DFT results

the reaction Mo((CH3)3CN)(NH2)* → Mo((CH3)3CNH)(NH)* on Mo/N-terminated β-Mo2N(001) was studied in rev-vdW-DF2 (remark: this method puts whole depositions too far uphill; the program warned about an electronic state), where its reaction energy relative to isolated adsorbed species, without coadsorbate interactions equals 0.43 eV.

Within LDA on r²SCAN+rVV10 geometries, aluminum substituting for zinc at the 180-degree domain wall on (10-10) in wurtzite ZnO (IDB* boundary (zigzag), defect carrying charge +1, sheet density of one defect per 101 Å², wall translated with a flat profile) (remark: not checked against measurements) is found to have a DW migration barrier, defect-free, same wall area of 1.590 eV.

an orthorhombic (Pca2_1) HfO2(001) ferroelectric capacitor with O-terminated RuO2(100) electrodes at zero bias (8 cation planes thick, rutile RuO2 strained to fit the film, abrupt single-domain model, polarization counted from cubic fluorite, at the interface that the polarization points away from) was studied in r²SCAN+rVV10 (remark: not checked against measurements; an electrode reconstructed; the film reconstructed here), where its out-of-plane separation Δz between the film's outermost cations and the electrode's terminating plane equals 1.70 Å, its buckling Δz of the first electrode plane equals 0.41 Å, its Q_Bader/A of the electrode's nearer half equals -0.83 e/nm², its mean QTAIM charge of the outermost O atoms in the film equals -1.05 e and its maximum vertical offset Δz of the film's O from its outermost cations (positive toward the electrode) equals 1.51 Å.

the gas-phase reaction Te(OiPr)2 → Te(OiPr) + OiPr was studied in r²SCAN-D4//PBE0-D3(BJ) (remark: not checked against measurements), where its bond strength as the dissociation enthalpy at T = 298 K equals 226.0 kJ/mol.